First-principles data

parallel bilayer of InSe with its upper layer shifted 5/12 of the cell's long diagonal from AbbA AbbA stacking, under a vertical pressure of 1 GPa, sites lettered from the bottom, anions in capitals, AbbA BccB is at 1/3 by r2SCAN+rVV10 (remark: not checked against measurements) -> energy (enthalpy) relative to AbbA BccB stacking 16.87 meV per unit cell, interlayer spacing between the facing atomic planes 3.013 Å, electrostatic potential step (vacuum above minus below) -1.5 mV